kesterite-type Cu2ZnSiTe4 by r2SCAN+rVV10 => volume 26 Å³ per atom
ordered FrCs1.5Rb0.5H3 [Cm] by DFT (PBEsol) => lowest optical phonon at the zone centre (negative if imaginary) 28.22 cm⁻¹, mean electronic relative permittivity 3.419, long-wavelength refractive index (mean over directions) 1.849
W-Rh compound WRh3 [P63/mmc] by MVS => density of states within about 0.2 eV of the Fermi level 0.765 states/eV per atom
Ti4SnN2O [P-6m2] by PET-OMat-S (machine-learned potential) => bulk modulus 178 GPa
Ga2AlBP4 [Amm2], under uniaxial strain of -1.5% in the [010] direction by DFT (LDA) => energy relative to the unstrained cell 2.150 meV/atom, uniaxial stress, positive in tension -2.581 GPa
magnesium zirconium nitride MgZr3N [Pmmm], -1.2% (100) biaxial strain by hybrid DFT (HSE06) => density of states within about 0.2 eV of the Fermi level 0.349 states/eV per atom, energy relative to the unstrained cell 4.317 meV/atom, mean in-plane stress, positive in tension -3.127 GPa
ordered Ga0.4Al0.6As [Imm2] by PET-OMAD-S (machine-learned potential) => elastic Debye temperature 339.4 K
ordered Ba2GeSe0.5S3.5 [P1] by PET-OMat-S (machine-learned potential) => bulk modulus 25 GPa
palmierite-type strontium orthovanadate by r2SCAN+D3(BJ)-ATM => theoretical band gap 4.1 eV [experimental value: optical gap 3.85 eV (rhombohedral, fundamental absorption boundary, optical absorption)]
Ti4IrCu3 [P4mm] by DFT (PBEsol) => energy of formation -0.3 eV per atom
Rb3In2I5 [C2/m] by PET-MAD-S 1.6 (machine-learned potential) => energy of formation -1.3 eV per atom
CaHe2TiF6 [Fm-3m] by DFT (r2SCAN) => lowest optical phonon at the zone centre (negative if imaginary) 48.82 cm⁻¹, mean electronic relative permittivity 2.090, long-wavelength refractive index (mean over directions) 1.446, birefringence (extraordinary less ordinary index) 0.000
cubic CdO2 [Pa-3] by DFT (r2SCAN) (remark: without LO-TO splitting) => top optical phonon 873 cm⁻¹
BaSrAsI [R3m], -0.8% biaxial strain in the (11-20) plane by vdW-DF2 => energy relative to the unstrained cell 0.892 meV/atom, mean in-plane stress, positive in tension -0.402 GPa
Ga2AlBSb4 [P-42m] by GW (G0W0@r2SCAN) => theoretical smallest direct gap 0.840 eV
Hf-V-Pd compound Hf5VPd4 [Cmmm] by MACE-MPA-0 (machine-learned potential) => volume 18 Å³ per atom